Crystal & Symmetry & Case & Theory & Remark & Result \\
\hline
Hf$_{3}$GeO$_{8}$ & P$\bar{4}$m2 & - & PBEsol & without LO-TO splitting & highest zone-center phonon 724 cm-1 \\
VCaSrO$_{4}$ & I4mm & -2.4% uniaxial strain along [001] & PBEsol & - & magnetic moment 0.10 μB/atom \\
ordered Ba$_{0.5}$Sr$_{0.5}$TiO$_{3}$ & P4/mmm & -1.2% biaxial strain in the (100) plane & rigid-ion Morse (force field) & - & energy relative to the unstrained cell 2.629 meV/atom; mean in-plane stress, positive in tension -2.875 GPa \\
In$_{6}$P$_{5}$N & P31m & - & GFN1-xTB (tight binding) & - & shear modulus (Hill average) 24.90 GPa; Young's modulus (Hill average) 66.42 GPa; elastic constant C11 101.9 GPa; elastic constant C12 51.62 GPa; elastic constant C13 42.56 GPa; elastic constant C33 123.4 GPa \\
ordered Sn$_{0.8}$Ge$_{0.2}$SSe & P3m1 & - & PBE+D3(BJ) & - & formation energy -0.37 eV/atom \\
Li$_{2}$Mg & Fd$\bar{3}$m & +2% biaxial strain in the (001) plane & PBE & - & density of states within about 0.2 eV of the Fermi level 0.531 states/eV per atom; energy relative to the unstrained cell 1.945 meV/atom; mean in-plane stress, positive in tension 0.735 GPa \\
Ba2SI2 & Ibam & - & PBE & - & volume 46.1 Å³/atom \\
Cu$_{4}$AgRh & Cm & - & PBE & - & volume 13.4 Å³/atom \\
ordered InTe$_{0.5}$Se$_{0.25}$S$_{0.25}$ & P3m1 & +1% uniaxial strain along [11-20], other dimensions held & HSE06 & doubtful: the step to a band edge, which was taken from another method's bands, may not hold here & calculated smallest direct gap 0.493 eV \\
AlB$_{7}$N$_{8}$ & Amm2 & - & LDA & doubtful: it includes the strain energy of another functional's geometry & formation energy -1.35 eV/atom \\
Zr$_{2}$HfN$_{3}$ & P$\bar{3}$m1 & +1% biaxial strain in the (0001) plane & PBE & - & strain normal to the (0001) plane -0.878 % \\
InScO$_{3}$ & R3c & - & LAK & doubtful: it includes the strain energy of another functional's geometry & formation energy -2.92 eV/atom \\